crystal	symmetry	functional	formation energy [eV/atom]
RbAl3SnAs4	P3m1	r²SCAN+rVV10	-0.54
Ca3As2S6	No. 2	optB86b-vdW	-1.22
TiVW2	No. 225	DFT-r2SCAN	-0.01
BeZnGe2As4	No. 121	r²SCAN+rVV10	-0.21